Simulation summary

compound; space group; system; functional; remark; density of states within about 0.2 eV of the Fermi energy [states/eV per atom]
WMo2Ge4Si2; Fmm2; (010) face, 12.1-Å-thick slab; HSE06; -; 0.267
Y3Cu2Zn4; -; (001) surface slab, slab thickness of about 8 Å, surface indexed in the ordered cell; PBEsol; -; 0.959
Hf2Se3; C2/c; (010) face, 5.6-Å-thick slab; PBEsol; doubtful; 0.610
VMoSi; P-62m; (10-10) surface, 11.5 Å film; r2SCAN; -; 0.689